Task: estimate the r2SCAN + T-matrix and Boltzmann transport result for B-site Ni in cubic BAs (charge +1, no free-carrier scattering, 1e20 defects/cm³) (remark: this method missed its lab check on dopants that give free carriers; rough, as its electronic state depends on the k-points).
Answer: average phonon-defect scattering rate at 1.5 THz 6.5 ns⁻¹, average phonon-defect scattering rate at 2 THz 42 ns⁻¹, average phonon-defect scattering rate at 3 THz 240 ns⁻¹, average phonon-defect scattering rate at 4 THz 160 ns⁻¹, average phonon-defect scattering rate at 6 THz 79 ns⁻¹ and average phonon-defect scattering rate at 8 THz 84 ns⁻¹

Task: estimate the r2SCAN + T-matrix and Boltzmann transport result for In-site Co in ZnInGaO4 (zinc indium gallium oxide) [R3m] (ordered model, charge +1, 1 unpaired electron, no free-carrier scattering, 1e20 defects/cm³) (remark: this method missed its lab check on dopants that give free carriers; the defect's scattering is probably a little low; leaves out scattering by the defect's spin or reorientation; the change in the bonds probably reaches beyond the atoms calculated; the real, disordered material conducts heat much less well).
Answer: average phonon-defect scattering rate at 0.5 THz 0.017 ns⁻¹, average phonon-defect scattering rate at 1 THz 0.27 ns⁻¹, average phonon-defect scattering rate at 1.5 THz 1.4 ns⁻¹, average phonon-defect scattering rate at 2 THz 3.7 ns⁻¹, average phonon-defect scattering rate at 3 THz 38 ns⁻¹ and average phonon-defect scattering rate at 4 THz 67 ns⁻¹

Q: What does HSE06 (partly with r2SCAN force constants) + T-matrix and Boltzmann transport give for Si-site Ni in 4H-SiC (4H polytype, hexagonal (h) Si site, charge -2, 2 unpaired electrons, no free-carrier scattering, 1e20 defects/cm³) (remark: the same calculation in r2SCAN missed its lab check on dopants that give free carriers; the defect's scattering is probably a little low; leaves out scattering by the defect's spin or reorientation; from a small supercell, whose images affect the defect strongly)?
A: The average phonon-defect scattering rate at 2 THz is 0.79 ns⁻¹, the average phonon-defect scattering rate at 3 THz is 6.1 ns⁻¹, the average phonon-defect scattering rate at 4 THz is 56 ns⁻¹, the average phonon-defect scattering rate at 6 THz is 230 ns⁻¹, the average phonon-defect scattering rate at 8 THz is 110 ns⁻¹ and the average phonon-defect scattering rate at 12 THz is 97 ns⁻¹.

Task: estimate the HSE06 (partly with r2SCAN force constants) + T-matrix and Boltzmann transport result for Al on Si's site in beta-Si3N4 [P63/m] (neutral, 1 unpaired electron, 1e20 defects/cm³) (remark: the same calculation in r2SCAN missed its lab check; leaves out scattering by the defect's spin or reorientation; this method makes the pure crystal's conductivity far too high).
Answer: average phonon-defect scattering rate at 2 THz 0.58 ns⁻¹, average phonon-defect scattering rate at 3 THz 5.6 ns⁻¹, average phonon-defect scattering rate at 4 THz 9.9 ns⁻¹, average phonon-defect scattering rate at 6 THz 76 ns⁻¹, average phonon-defect scattering rate at 8 THz 130 ns⁻¹ and average phonon-defect scattering rate at 12 THz 110 ns⁻¹

Task: estimate the r2SCAN + T-matrix and Boltzmann transport result for Be-site C in wurtzite BeO [P63mc] (charge -2, C relaxed off the site, like an interstitial beside a vacancy, no free-carrier scattering, 1e20 defects/cm³) (remark: this method missed its lab check on dopants that give free carriers; the defect's scattering is probably a little low).
Answer: average phonon-defect scattering rate at 3 THz 4.9 ns⁻¹, average phonon-defect scattering rate at 4 THz 25 ns⁻¹, average phonon-defect scattering rate at 6 THz 260 ns⁻¹, average phonon-defect scattering rate at 8 THz 220 ns⁻¹, average phonon-defect scattering rate at 12 THz 200 ns⁻¹ and average phonon-defect scattering rate at 16 THz 210 ns⁻¹

Q: What does r2SCAN + T-matrix and Boltzmann transport give for Al-site Ta in zinc blende AlAs [F-43m] (charge +2, no free-carrier scattering, 1e20 defects/cm³) (remark: this method missed its lab check on dopants that give free carriers; the defect's scattering is probably a little low)?
A: The average phonon-defect scattering rate at 0.5 THz is 0.10 ns⁻¹, the average phonon-defect scattering rate at 1 THz is 2.3 ns⁻¹, the average phonon-defect scattering rate at 1.5 THz is 29 ns⁻¹, the average phonon-defect scattering rate at 2 THz is 210 ns⁻¹, the average phonon-defect scattering rate at 3 THz is 85 ns⁻¹ and the average phonon-defect scattering rate at 4 THz is 81 ns⁻¹.

Task: estimate the PBEsol (partly with r2SCAN force constants) + T-matrix and Boltzmann transport result for the Cu interstitial in rock salt MgO (charge +2, 1 unpaired electron, no free-carrier scattering, 1e20 defects/cm³) (remark: the same calculation in r2SCAN missed its lab check on dopants that give free carriers; the defect's scattering is probably a little low; leaves out scattering by the defect's spin or reorientation; rough, as an atom is too loosely held to be harmonic; sensitive to a small gap between the defect's levels).
Answer: average phonon-defect scattering rate at 2 THz 200 ns⁻¹, average phonon-defect scattering rate at 3 THz 290 ns⁻¹, average phonon-defect scattering rate at 4 THz 300 ns⁻¹, average phonon-defect scattering rate at 6 THz 230 ns⁻¹, average phonon-defect scattering rate at 8 THz 210 ns⁻¹ and average phonon-defect scattering rate at 12 THz 290 ns⁻¹

Task: estimate the PBEsol (partly with r2SCAN force constants) + T-matrix and Boltzmann transport result for Al-site Cr in wurtzite AlN (neutral, 3 unpaired electrons, 1e20 defects/cm³) (remark: the same calculation in r2SCAN missed its lab check; leaves out scattering by the defect's spin or reorientation; from a small supercell, whose images affect the defect strongly; the force constants are rough; sensitive to a small gap between the defect's levels).
Answer: average phonon-defect scattering rate at 2 THz 5.6 ns⁻¹, average phonon-defect scattering rate at 3 THz 71 ns⁻¹, average phonon-defect scattering rate at 4 THz 190 ns⁻¹, average phonon-defect scattering rate at 6 THz 140 ns⁻¹, average phonon-defect scattering rate at 8 THz 84 ns⁻¹ and average phonon-defect scattering rate at 12 THz 65 ns⁻¹